First-principles data

TASK predicts that cubic ZnBe3Te4 (P-43m) has a calculated min. direct gap minus Eg (TASK mGGA) of 0.00 eV.
GGA-PBEsol predicts that rhombohedral perovskite LaAlO3 (temperature: 300) has a phonon thermal conductivity κph in the best heat-conducting direction at 300 K (Boltzmann transport, PBEsol functional) of 9.07 W/(m K), an average κL at 300 K without isotope scattering (PBEsol, phonon BTE) of 7.72 W/(m K), a τ_4ph⁻¹/τ_tot⁻¹ of heat-carrying modes (300 K, BTE, PBEsol) of 10.0 %, a MFP above which phonons contribute half of κL at 300 K from the Boltzmann transport equation with PBEsol of 3.3 nm, a lattice thermal conductivity along the a axis at 300 K from the Boltzmann transport equation with the PBEsol functional of 7.03 W/(m K) and a κph,b (300 K, PBEsol BTE) of 7.03 W/(m K). In the lab, it shows a thermal conductivity of 0.32 W/(cm K) (single crystal, substrate at superconducting YBCO bolometer operating temperature).
perturbation theory (r2SCAN) predicts that tetragonal Zn2OSe (I-42d) has a high-frequency dielectric constant used as input to AMSET of 6.1.
r2SCAN+rVV10, from the Fermi surface predicts that Sr3Mg2Sb4 (C2/m) has a mean plasma frequency of 1.05 eV.